Computed values

1. HfTiW$_2$O$_8$ in Cm: r²SCAN+rVV10 (remark: doubtful: it includes the strain energy of another functional's geometry) ΔH$_{mix}$ relative to HfWO$_4$ (C2/m) and TiWO$_4$ (C2/m) 9.930 meV atom⁻¹